At the DFT (r2SCAN) level, TaCu2 (Immm) shows a V/N of 14 Å³ per atom.
According to AM05, ScZrBi (I4/mmm) has a ΔEf of -0.5 eV per atom.
According to hybrid DFT (HSE06), VPd2Zn (Cmmm) has a calculated electronic band gap of 0.0 eV.
According to DFT (PBEsol), Co6ZnGaSn4 (P6/mmm) (remark: without LO-TO splitting) has a highest phonon wavenumber at q = 0 (without LO–TO splitting) of 305 1/cm.